Crystal & Symmetry & Case & Theory & Result \\
\hline
Ti & P63/mmc & Re on Ti's site at the I2 stacking fault on (0001) & r2SCAN & distance from Re to its nearest atom (on the site nearest the fault plane) 2.818 Å; distance from Re to its nearest atom (far from the fault) 2.642 Å; relaxation volume (far from the fault) -4.0 Å³ \\
Mo & Im-3m & Re on Mo's site at the 1/2⟨111⟩ edge dislocation, Burgers vector 1/2⟨111⟩, line along ⟨112⟩, glide plane (110), one defect per 7.7 Å of line & PBEsol & distance from Re to its nearest atom (at the core) 2.46 Å; Löwdin charge of Re (at the core) 0.14 e; distance of its best site from the core's centre 0.7 Å; excess Voronoi volume of its best site in the clean core -3.3 % \\